{"compound": "rhombohedral CuRa2O2Cl", "space_group": "R-3m", "method": "r2SCAN+rVV10", "calculated least direct gap [eV]": 2.45, "calculated band gap with spin-orbit coupling [eV]": 2.24}
{"compound": "monoclinic TlH3Se", "space_group": "P2_1/c", "method": "r2SCAN+rVV10 shifted to the HSE06 gap", "refractive index at long wavelengths": 2.31, "electronic permittivity": 5.32, "refractive index at 589 nm": 2.51, "birefringence at long wavelengths": 0.089, "birefringence at 589 nm": 0.122, "Abbe number": 7.9}